compound	space group	case	functional	cell length a [Å]	lattice parameter c [Å]	avg. dopant–NN distance (4 neighbors) [Å]	relative change in volume per atom [%]
Cd4S3Se	P-4m2	In substituting for Cd (next to 2 S and 2 Se), 1 in 16	DFT (r2SCAN)	4.219	11.91	2.608	1.072